First-principles data

Within DFT-LDA, Li2BaAsP (Fmm2) is found to have an energy of mixing from Li2BaAs2 and Li2BaP2 in the I4/mmm structure of 8.466 meV/atom.
Within DFT-LDA, ordered Li2BaAs1.5P0.5 (Amm2, No. 38) is found to have an energy of mixing from Li2BaAs2 and Li2BaP2 in the I4/mmm structure of 4.673 meV/atom.